Computed values

TiSi (Pnma), Sc diffusion via vacancies, replacing titanium, paired with a titanium vacancy, with b < c < a / DFT-r2SCAN (remark: not checked against measurements) / solute-vacancy binding energy (positive if they attract) 0.03 eV
Mo3Si (Pm-3n), Zn migration by the vacancy mechanism, on Mo's site, paired with a vacancy of Mo / PBEsol on r²SCAN geometries (remark: not checked against measurements) / solute-vacancy binding energy (positive if they attract) 0.68 eV
Al2Pt (Fm-3m), Zr diffusion via vacancies, substituting for Al, as a complex with a vacant Al site / RPBE on r²SCAN geometries (remark: not checked against measurements) / solute-vacancy binding energy (positive if they attract) 0.17 eV
V2N (P-31m), Ta diffusion via vacancies, V-site substitutional–vacancy pair, vacancy also on the V site / optB86b-vdW on r²SCAN geometries (remark: not checked against measurements) / solute-vacancy binding energy (positive if they attract) 0.21 eV
MoN (Pnma), Rh diffusion via vacancies, replacing molybdenum, paired with a molybdenum vacancy, with b < c < a / DFT-r2SCAN (remark: not checked against measurements; the perfect host can distort, which makes this less sure) / solute-vacancy binding energy (positive if they attract) 0.48 eV
OsAl (Pm-3m), Rh migration by the vacancy mechanism, on Al's site, paired with a vacancy of Al / optB86b-vdW on r²SCAN geometries (remark: not checked against measurements; a lower, disordered structure isn't counted; in the lowest pair an atom of Os has filled the Al vacancy and left its own site empty) / solute-vacancy binding energy (positive if they attract) 0.89 eV
TiB2 (P6/mmm), Os diffusion via vacancies, substituting for Ti, as a complex with a vacant Ti site / RPBE on r²SCAN geometries (remark: not checked against measurements; may not be converged with the cell's size) / solute-vacancy binding energy (positive if they attract) 0.88 eV
RhSi (Pnma), Cu diffusion via vacancies, at a Rh lattice site with a paired Rh vacancy, cell axes ordered b < a < c / RPBE on r²SCAN geometries (remark: not checked against measurements) / solute-vacancy binding energy (positive if they attract) 0.38 eV
Ru2Al3 (I4/mmm), Ni migration by the vacancy mechanism, on Ru's site, paired with a vacancy of Ru / optB86b-vdW on r²SCAN geometries (remark: not checked against measurements) / solute-vacancy binding energy (positive if they attract) 0.23 eV
NbC (Fm-3m), Zn diffusion via vacancies, substituting for C, as a complex with a vacant C site / PBEsol on r²SCAN geometries (remark: not checked against measurements; the ideal crystal is unstable in this method) / solute-vacancy binding energy (positive if they attract) -0.07 eV
Ni2Al3 (P-3m1), Be migration by the vacancy mechanism, on Ni's site, paired with a vacancy of Ni / PBEsol on r²SCAN geometries (remark: not checked against measurements) / solute-vacancy binding energy (positive if they attract) 0.04 eV
TiSi2 (Cmcm), Ir diffusion via vacancies, Si-site substitution plus Si vacancy, a < c < b cell convention / DFT-r2SCAN (remark: not checked against measurements) / solute-vacancy binding energy (positive if they attract) -0.15 eV
TiRu (Pm-3m), Ta diffusion via vacancies, substituting for Ti, as a complex with a vacant Ti site / RPBE on r²SCAN geometries (remark: not checked against measurements) / solute-vacancy binding energy (positive if they attract) 0.16 eV
TaSi2 (P6222), Hf diffusion via vacancies, substituting for Ta, as a complex with a vacant Ta site / PBEsol on r²SCAN geometries (remark: not checked against measurements) / solute-vacancy binding energy (positive if they attract) 0.10 eV
TaN (P-6m2), Sb diffusion via vacancies, substituting for N, as a complex with a vacant N site / optB86b-vdW on r²SCAN geometries (remark: not checked against measurements; a structure wasn't relaxed in its final electronic state) / solute-vacancy binding energy (positive if they attract) 0.45 eV
Al2Au (Fm-3m), Cr diffusion via vacancies, substituting for Al, as a complex with a vacant Al site / DFT-r2SCAN (remark: not checked against measurements) / solute-vacancy binding energy (positive if they attract) 0.01 eV